DFT results

gas-phase dissociation Fe(C2Me2)(CO)4⁺ → Fe(C2Me2)(CO)3⁺ + CO, C2Me2: 2-butyne
functional: ωB97M-V//ωB97X-D3(BJ)
remark: not checked against measurements; far from the other functionals; the double hybrid and the other functionals disagree; a ground state's spin is unsure
E_diss at 0 K: 0.57 eV